With r²SCAN+rVV10, we obtain for MoOCl4 adsorbed on a full inhibitor layer of acetylacetone (enol) (bound by Hacac → C5H7O2* + ½ H2; 2.7 per nm²), less one molecule per cell, on W (110), bare (1.48 nm² cell) a minimum Mo(molecule)–W(surface) distance of 2.65 angstrom, a minimum O(molecule)–W(surface) distance of 1.84 angstrom, a z(Mo, precursor) − z(top heavy atom, undisturbed layer) of -1.1 angstrom and a total Bader charge of the adsorbed molecule of -2.15 e.